First-principles data

Compound, Space group, System, Functional, Remark, Result
ZrNi₃S₃, "R-3, rhombohedral", "Al substituting for Ni (AlNi), substituted fraction x = 1/12", vdW-DF, doubtful: it includes the strain energy of another functional's geometry, substitution energy E_sub -0.40 eV
Zr2Ta2WC5, C2/m, "(100) surface, 13.8 Å film", HSE06, -, computed band-gap energy 0.00 eV